We ran PET-MAD-S 1.6 (machine-learned potential) on B substituting for Be in BeGeAs2 in R3m (1 in 7) and found that its substitution energy is 1.2 eV.

We ran PET-MAD-S 1.6 (machine-learned potential) on a Pb-on-Cd substitution in D019 Mg0.25Cd0.75 (on 1 of 18 sublattice sites) (remark: doubtful: it relaxed to a cell whose proportions differ from the given one's by over 8%) and found that its substitution energy is 0.5 eV.

We ran PBEsol on a Te-on-S substitution in a sheet of InS (on 1 of 18 sublattice sites) (remark: doubtful) and found that its substitution energy is 0.6 eV.

When Sc substituting for Ti in AlB2-type TiB2 in P6/mmm (1 in 8) is calculated with PET-OMat-S (machine-learned potential), the substitution energy is 0.6 eV.

When a Cl-on-Se substitution (site 1 of 2) in ordered SnS0.75Se0.5Te0.75 in Pm (on 1 of 4 sublattice sites) is calculated with PET-OMat-S (machine-learned potential) (remark: doubtful: it includes the strain energy of another functional's geometry), the substitution energy is -1.0 eV.

When a Ga-on-Si substitution in B31 NiSi (on 1 of 16 sublattice sites) is calculated with PBEsol, the substitution energy is 0.4 eV.

When a Sb-on-Ge substitution in thortveitite-type Ge2In2O7 in C2/m (on 1 of 6 sublattice sites) is calculated with PBE (remark: doubtful: it includes the strain energy of another functional's geometry), the substitution energy is 1.5 eV.

When a Bi-on-Sn substitution in Ge3Si2Sn in P3m1 (on 1 of 4 sublattice sites) is calculated with LDA (remark: doubtful: it includes the strain energy of another functional's geometry), the substitution energy is 0.9 eV.

We ran LDA on an Al-on-Si substitution in ordered Ge1.5Si1.5N4 in R3 (on 1 of 6 sublattice sites) (remark: doubtful: it includes the strain energy of another functional's geometry) and found that its substitution energy is 0.9 eV.

We ran LDA on Cd substituting for Ga in AlScGaN3 in I4mm (1 in 5) (remark: doubtful: it includes the strain energy of another functional's geometry) and found that its substitution energy is 2.8 eV.

When Zn substituting for Y in Ga3YN4 in P-43m (1 in 4) is calculated with PBEsol, the substitution energy is 3.4 eV.

We ran PBEsol on N substituting for O (next to 2 Mg and 4 Zn) in MgZnO2 in Pmmn (under -2% of biaxial strain in the (010) plane, 1 in 16) and found that its substitution energy is 5.0 eV.